Computed values

SiSe2 (P21/c) by r2SCAN+rVV10 -> net magnetic moment μ 0.0 μB per atom